Computed values

| Compound | Method | Valence offset (film less substrate) [eV] | Conduction offset (film less substrate) [eV] |
|---|---|---|---|
| C2/c Y2SiO5(20-1) on P63/mmc MoSe2(0001) | r²SCAN+rVV10 with HSE06 band edges | -1.84 | 3.32 |